Calculated properties

| formula | space group | functional | remark | electronic DOS in a window of about ±0.4 eV centered on the Fermi energy [states/eV per atom] |
|---|---|---|---|---|
| In2 Nb3 Rh4 V1 | No. 38 | OFR2 | doubtful: the average over energy may be far from the value at the Fermi level itself, and can even change the other way | 0.830 |